At the HSE level, Mn$_{2}$Pd$_{3}$Ag$_{6}$ [C2/m] (remark: doubtful: it includes the strain energy of another functional's geometry) shows an enthalpy of formation of -0.20 eV atom⁻¹.